interstitial O in amorphous InGaZnO₄ (cooling rate of 270 × 10¹² K/s), at a site where it rests at charge 0 as a peroxide ion, with O bonded to In at 2.17 Å, In at 2.23 Å, In at 2.24 Å, and O bonded to Ga at 1.90 Å, In at 2.25 Å by HISS (remark: a learned potential made the glass; not checked against measurements, and a related check on crystals missed; a single hole may be bound too weakly; one site in one model; a lower form of another sort isn't counted) => effective Hubbard correlation energy U of the defect -0.80 eV